Simulation summary

Compound	Symmetry	System	Functional	Remark	Result	experiment
Cu$_{5}$Be$_{3}$S$_{6}$Se$_{2}$	P3m1	-	PBEsol	-	elastic modulus C$_{33}$ 170.8 GPa; elastic modulus C$_{44}$ 27.73 GPa; ν (Hill average) 0.351; speed of sound (longitudinal, polycrystalline) 5.474 km s⁻¹; transverse sound velocity v$_{t}$ of the polycrystalline aggregate 2.623 km s⁻¹; Debye temperature Θ$_{D}$ from the average sound velocity 345.4 K	-
elpasolite (AlK$_{2}$NaF$_{6}$)	-	-	r2SCAN+rVV10	-	formation enthalpy -3.5 eV atom⁻¹	-
IrNbTa$_{2}$	Ama2	-	PBEsol	-	resistivity ρ at 300 K 29 μΩ·cm	-
TaTi$_{2}$Si$_{6}$	C222	-	r²SCAN	-	e-ph coupling constant 0.252; electron mean free path at room temperature 15.46 nm	-
sphalerite (ZnS)	-	[110], [001] shear strain component = +3%	HSE06+BSE	-	refractive index at 589 nm including excitonic effects 2.607	unstrained ZnS (sphalerite, F-43m): refractive index = 2.37 (at 589 nm)
Sr$_{4}$GeSe$_{5}$	I4	with the lattice vectors of Ca$_{4}$GeSe$_{5}$	HSE06	-	mean nearest-neighbour (NN) spacing 2.827 Å; mean distance between the strontium site and the 6 closest atoms 2.979 Å	-
Al$_{4}$In$_{2}$AsPSb$_{4}$	Cm	-	HSE06	-	formation enthalpy -0.3 eV atom⁻¹	-
MnCaS$_{2}$O$_{8}$	C2/m	-	AM05	-	computed bandgap energy 2.3 eV	-
CaTlSCl	R3m	-	LDA	-	formation enthalpy -1.7 eV atom⁻¹	-
Cs2TeI4	I4/mmm	-	LDA	without LO-TO splitting	highest-frequency Γ mode without LO–TO splitting 138 cm^-1	-
SnAlSr	P$\bar{6}$m2	-	LDA	-	D(E) averaged from about 0.2 eV below to about 0.2 eV above E$_{F}$ 0.376 states/eV per atom; mean magnitude of the group velocity on the Fermi surface 6.498 10⁵ m/s	-
Nb$_{4}$Hf$_{2}$CN$_{5}$	P3m1	-	PET-MAD-S 1.6 (machine-learned potential)	-	formation enthalpy -1.3 eV atom⁻¹	-
Zn$_{2}$HgMg$_{2}$O$_{5}$	R3m	-	MACE-MPA-0 (machine-learned potential)	-	volume 13 Å³ per atom	-
Cd$_{2}$Cu$_{2}$Ba$_{3}$As$_{4}$	P$\bar{3}$m1	-	HSE06	without LO-TO splitting	highest-frequency Γ mode without LO–TO splitting 174 cm^-1	-
Au$_{3}$RbSi	R3m	+1.5% biaxial strain parallel to (11$\bar{2}$0), zero out-of-plane strain	PET-OMat-S (machine-learned potential)	-	strain-induced change in total energy 4.020 meV atom⁻¹; mean biaxial stress (tension positive) 1.730 GPa	-
NaLi2Sb	R3m	-	r²SCAN	doubtful	m$_{h}$* (harmonic average over directions) 0.351 m_0	-
YSH	P63/mmc	-1% biaxial strain in the (11-20) plane	HSE06	-	out-of-plane strain ε$_{⊥}$ for the (11$\bar{2}$0) orientation 0.471 %	-
Ti$_{3}$TaC$_{4}$	Pm$\bar{3}$m	-	WC	-	D(E) averaged from about 0.2 eV below to about 0.2 eV above E$_{F}$ 0.224 states/eV per atom	-
Al4N3Sb	Pmm2	-	r²SCAN	-	lowest ω$_{opt}$(Γ) (< 0 if imaginary) 113.4 cm^-1	-
TaNbTiSi6	P2	-	PET-MAD-S 1.6 (machine-learned potential)	-	bulk modulus B 156 GPa	-
Sn$_{2}$V$_{2}$ZrHf	Cmcm	-	HSE03	-	computed bandgap energy 0.0 eV	-
NiTiSi$_{4}$	R$\bar{3}$m	-	PBEsol	-	bulk modulus B 142 GPa	-
monoclinic Bi2Sb2SeSTe4	P2/m, #10	-	SCAN0	-	computed bandgap energy 1.0 eV	-
ScK$_{2}$SbTe$_{3}$S	Pm	under uniaxial strain of -2.4% in the [001] direction	PBEsol	-	strain-induced change in total energy 2.351 meV atom⁻¹; σ$_{uniaxial}$ (tensile > 0) -1.006 GPa	-